{"formula": "SrMnZnGe2", "sg": "I-4m2", "xc": "r2SCAN", "net moment [μB/atom]": 0.78}
{"formula": "Co2PaEuH6", "sg": "P4/mmm", "xc": "r2SCAN", "net moment [μB/atom]": 0.18}
{"formula": "PbLa3B", "sg": "Pm-3m", "xc": "r2SCAN", "net moment [μB/atom]": 0.00}
{"formula": "Zn3PtIr2La3", "sg": "P-62m", "xc": "r2SCAN", "net moment [μB/atom]": 0.00}